Computed values

Q: What does r2SCAN+rVV10 give for ordered AcTe0.5Se0.5 (R-3m)?
A: The elastic shear modulus is 27 GPa and the E-modulus is 71 GPa.

Q: What does DFT-r2SCAN give for PdPbSn (Cmce)?
A: The density ρ is 10.23 g/cm3, the decomposition energy (negative if stable) is 73 meV atom⁻¹ and the DOS at the Fermi level is 0.50 per eV per atom.

Task: estimate the DFT-PBEsol result for ZrTaN3 (Cmcm).
Answer: B_0 279 GPa

Q: What does DFT-r2SCAN give for the (111) surface plane of MgCu4Sn-type NdMgNi4?
A: The surface energy γ is 1.68 J m-2.

Q: What does r2SCANh give for full-Heusler Ru2TaGa?
A: The formation enthalpy is -0.78 eV atom⁻¹.

Task: estimate the DFT-r2SCAN result for YZrNi2 (Pmn2_1).
Answer: calculated band gap E_g 0.00 eV

Q: What does DFT-r2SCAN give for Pt7Ag5B2 (P31m)?
A: The elastic shear modulus is 51 GPa and the E-modulus is 141 GPa.

Q: What does DFT-r2SCAN give for O in an interstitial position (O_i) in Hf9AlSi4 (I4/mcm)?
A: The single-atom oxygen binding energy in the host is 5.02 eV, the effective volume of one added oxygen atom is 7.2 Å3 and the change in total magnetization of the cell upon insertion of one O atom is 0.00 μ_B.

Task: estimate the DFT-HSE06 result for Mg6Zn14UTe3O32 (C2).
Answer: total magnetic moment per atom 0.00 Bohr magnetons per atom

Task: estimate the r2SCANh result for Th2MgZnAs2N2 (P-4m2).
Answer: total magnetic moment per atom 0.00 Bohr magnetons per atom

Task: estimate the DFT-r2SCAN result for NaScSe2 (R-3m).
Answer: calculated band gap E_g 1.64 eV

Task: estimate the an optimally tuned hybrid (PBE-based) result for BaSrCaH4Cl2 (P4/nmm).
Answer: tuned short-range exact-exchange admixture 39.4 % and second central moment of the Wannier function used in the tuning procedure 2.46 Å²

Task: estimate the r2SCANh result for GdCu18In9Ga8O36 (P-3m1).
Answer: volume per atom 12.5 A^3/atom

Task: estimate the DFT-r2SCAN result for SnV2O6 (C2/m).
Answer: density ρ 4.07 g/cm3 and cohesive energy per atom 5.53 eV atom⁻¹

Task: estimate the r2SCAN+rVV10 result for the (110) surface plane of Sr3GaSb3 (P2_1/c).
Answer: surface energy γ 0.59 J m-2

Q: What does RPBE give for the (100) surface of Ni3Si2 (Cmcm) (slab: large)?
A: The DFT (RPBE) adsorption energy for H* is -0.50 eV, the DFT (RPBE) adsorption energy for Cl* is -0.98 eV and the difference in energy of adsorption (H minus Cl) at the GGA-RPBE level is 0.48 eV.

Q: What does DFT-r2SCAN give for HfTa2 (C2/m)?
A: The B_0 is 155 GPa.

Q: What does DFT-r2SCAN give for the (0001) surface plane of Ta9Nb7C12N6 (P-31m)?
A: The electron work function is 3.47 eV.

Q: What does DFT-r2SCAN give for the (210) surface plane of Cr2GeO6 (P4_2/mnm)?
A: The surface energy γ is 1.23 J m-2.

Task: estimate the r2SCAN+rVV10 result for ordered Hg0.5Cd0.5P2 (Pc).
Answer: B_0 66 GPa

Task: estimate the r2SCAN+rVV10 result for Y2Bi2O (C2/m).
Answer: total magnetic moment per atom 0.00 Bohr magnetons per atom

Q: What does DFT-r2SCAN give for the (101) surface plane of FeRh2Zn (I4/mmm)?
A: The electron work function is 4.52 eV.

Task: estimate the DFT-r2SCAN result for La2Au3Sn5 (Cmc2_1).
Answer: formation enthalpy -0.58 eV atom⁻¹

Q: What does a learned potential, on a structure that the potential relaxed and DFT didn't give for Ba3TaF11 (Cm)?
A: The V_MLIP (MLIP-relaxed geometry, not DFT-relaxed) is 15.25 A^3/atom, the MLIP formation energy (MLIP-relaxed structure, no DFT relaxation) is -3.850 eV atom⁻¹ and the MLIP energy above competing phases (MLIP-relaxed structure, no DFT relaxation) is 92 meV atom⁻¹.